1. PdZrGe (Pnma, #62), Ti(Zr) defect, doped with 6.25% titanium: BEEF-vdW calculated gap between filled and empty levels 0.000 eV
2. cadmium tin arsenide (P-4m2, #115), As(Sn)⁰ defect, 32-site supercell: vdW-DF3-opt2 calculated gap between filled and empty levels 0.000 eV